low-density amorphous InGaZnO4 (4.75 g/cm³), O atom (neighbours Ga at 1.84 Å (which has 3 O), In at 2.12 Å (5 O), In at 2.13 Å (6 O); 2.94 Å from the defect) at an O vacancy (charge 0; the missing O was bonded to 2 Ga and 1 Zn; nearest metals Zn at 1.3 Å, Ga at 1.6 Å, Ga at 1.7 Å, Ga at 3.5 Å and In at 3.8 Å) by LAK on r2SCAN geometries (remark: such values missed their lab check; a learned potential made the glass) -> ¹⁷O NMR quadrupolar coupling parameter C_Q 4.57 MHz, EFG tensor asymmetry 0.49